1. BaCu₂Zn in R3̄m: DFT (PBEsol) density ρ 6.36 g/cc, DOS(E_F) 0.63 per eV per atom
2. BaCu4As2 in R-3m: r2SCAN+rVV10 flat-surface absorptance averaged over the solar spectrum 56 %, negative of the ratio of the real to the imaginary part of the permittivity at 1550 nm 0.00, reflectance at 1550 nm 41 %, light transmittance τ_v of a layer of thickness 10 nm under daylight illumination 28 %, ΔR between polarizations at 1550 nm 22 points, ω_p,mid/ω_p,max (principal values) 1
3. ZrTa₂C₂ in R3̄m: DFT (PBEsol) E_f -0.78 eV/atom
4. K4HgP2 in R-3m: r2SCAN+rVV10 density ρ 2.84 g/cc, E_hull (compound itself excluded from the hull) -53 meV per atom, E_coh 2.13 eV/atom